Simulation summary

crystal & space group & case & theory & computed band-gap energy [eV] \\
\hline
tetragonal Sc$_{2}$Ru intermetallic & No. 139 & - & PBE & 0.00 \\
YRhPtSnSi & P4/nmm & - & r2SCAN & 0.00 \\
CsRb2YBr6 & C2/c & - & HSE06 & 5.54 \\
trigonal silver bismuth selenide (AgBiSe$_{2}$) & No. 164 & start: r²SCAN & GW (G0W0 from r2SCAN) & 0.77 \\